Calculated properties

the gas-phase reaction Ti(vinyl)(NMe2)3 → Ti(NMe2)3 + vinyl by r2SCAN-D4//PBE0-D3(BJ) (remark: not checked against measurements) => bond dissociation enthalpy at 298 K 303.7 kJ/mol
gas-phase reaction ZnBr → Zn + Br by ωB97M-V//PBE0-D3(BJ) => bond dissociation enthalpy at 298 K 152.1 kJ/mol, G(products) − G(reactants) at 298 K and 1 bar 128 kJ/mol, G(products) − G(reactants) at 500 K and 1 bar 112 kJ/mol, G(products) − G(reactants) at 700 K and 1 bar 95 kJ/mol
gas-phase reaction MnBr → Mn + Br by ωB97M(2)//PBE0-D3(BJ) => bond dissociation enthalpy at 298 K 293.8 kJ/mol
the gas-phase reaction Mn(CF3)(CO)5 → Mn(CO)5 + CF3 by PBE0-D3(BJ) => bond dissociation enthalpy at 298 K 212.0 kJ/mol, entropy of reaction at 298 K and 1 bar 171 J/(mol K)
the gas-phase reaction AlH2(NEtMe) → AlH2 + NEtMe by r2SCAN-D4//PBE0-D3(BJ) (remark: not checked against measurements) => bond dissociation enthalpy at 298 K 367.2 kJ/mol
the gas-phase reaction PtCl2(cod) → PtCl(cod) + Cl, cod: 1,5-cyclooctadiene by PBE0-D3(BJ) (remark: not checked against measurements) => bond dissociation enthalpy at 298 K 356.1 kJ/mol, entropy of reaction at 298 K and 1 bar 156 J/(mol K)
gas-phase reaction BMe3(PMe3) → BMe3 + PMe3 by PBE0-D3(BJ) (remark: this method missed its lab check) => bond dissociation enthalpy at 298 K 84.4 kJ/mol, entropy of reaction at 298 K and 1 bar 187 J/(mol K)
the gas-phase reaction BiH2(NMe2) → BiH2 + NMe2 by ωB97M(2)//PBE0-D3(BJ) (remark: not checked against measurements) => bond dissociation enthalpy at 298 K 172.0 kJ/mol
the gas-phase reaction TiI(OMe)3 → Ti(OMe)3 + I by ωB97M-V//PBE0-D3(BJ) (remark: unsure, as CCSD(T) disagrees) => bond dissociation enthalpy at 298 K 250.9 kJ/mol, G(products) − G(reactants) at 298 K and 1 bar 200 kJ/mol, G(products) − G(reactants) at 500 K and 1 bar 165 kJ/mol, G(products) − G(reactants) at 700 K and 1 bar 129 kJ/mol
the gas-phase reaction AsMe2(vinyl) → AsMe2 + vinyl by PBE0-D3(BJ) (remark: not checked against measurements) => bond dissociation enthalpy at 298 K 300.5 kJ/mol, entropy of reaction at 298 K and 1 bar 178 J/(mol K)
the gas-phase reaction SePh2 → SePh + Ph by ωB97M-V//PBE0-D3(BJ) (remark: not checked against measurements) => bond dissociation enthalpy at 298 K 304.2 kJ/mol, G(products) − G(reactants) at 298 K and 1 bar 251 kJ/mol, G(products) − G(reactants) at 500 K and 1 bar 213 kJ/mol, G(products) − G(reactants) at 700 K and 1 bar 175 kJ/mol
gas-phase reaction Mo(NtBu)2Br2 → Mo(NtBu)2Br + Br by r2SCAN-D4//PBE0-D3(BJ) => bond dissociation enthalpy at 298 K 361.7 kJ/mol
the gas-phase reaction BaF2 → BaF + F by CCSD(T)//PBE0-D3(BJ) (remark: not checked against measurements) => bond dissociation enthalpy at 298 K 574.3 kJ/mol
the gas-phase reaction GaCl2(Me-amd) → GaCl(Me-amd) + Cl, Me-amd: N,N'-dimethylacetamidinato by r2SCAN-D4//PBE0-D3(BJ) (remark: not checked against measurements) => bond dissociation enthalpy at 298 K 432.1 kJ/mol
the gas-phase reaction Sr(NMe2)2 → Sr(NMe2) + NMe2 by CCSD(T)//PBE0-D3(BJ) (remark: not checked against measurements) => bond dissociation enthalpy at 298 K 251.2 kJ/mol
gas-phase reaction ZrCpF3 → ZrCpF2 + F by ωB97M(2)//PBE0-D3(BJ) (remark: not checked against measurements) => bond dissociation enthalpy at 298 K 623.2 kJ/mol
gas-phase reaction CdH → Cd + H by r2SCAN-D4//PBE0-D3(BJ) => bond dissociation enthalpy at 298 K 94.8 kJ/mol
the gas-phase reaction BHBr2 → BBr2 + H by CCSD(T)//PBE0-D3(BJ) (remark: not checked against measurements) => bond dissociation enthalpy at 298 K 432.2 kJ/mol
gas-phase reaction Ta(iBu)Cl4 → TaCl4 + iBu by PBE0-D3(BJ) => bond dissociation enthalpy at 298 K 211.7 kJ/mol, entropy of reaction at 298 K and 1 bar 195 J/(mol K)
gas-phase reaction BH3(CO) → BH3 + CO by ωB97M-V//PBE0-D3(BJ) (remark: this method missed its lab check) => bond dissociation enthalpy at 298 K 108.2 kJ/mol, G(products) − G(reactants) at 298 K and 1 bar 68 kJ/mol, G(products) − G(reactants) at 500 K and 1 bar 40 kJ/mol, G(products) − G(reactants) at 700 K and 1 bar 13 kJ/mol
gas-phase reaction AuMe3(PEt3) → AuMe3 + PEt3 by CCSD(T)//PBE0-D3(BJ) => bond dissociation enthalpy at 298 K 182.0 kJ/mol
gas-phase reaction GaMe2I → GaMe2 + I by ωB97M(2)//PBE0-D3(BJ) (remark: not checked against measurements) => bond dissociation enthalpy at 298 K 334.2 kJ/mol
gas-phase reaction Ge(NEt2)2 → Ge(NEt2) + NEt2 by r2SCAN-D4//PBE0-D3(BJ) (remark: not checked against measurements) => bond dissociation enthalpy at 298 K 254.8 kJ/mol
gas-phase reaction ZrCl3(NHiPr) → ZrCl3 + NHiPr by ωB97M(2)//PBE0-D3(BJ) (remark: not checked against measurements) => bond dissociation enthalpy at 298 K 406.8 kJ/mol